compound  space group  functional  volume [Å³/atom]
La3Ni2S6  I4/mmm, no. 139  PBEsol  20.9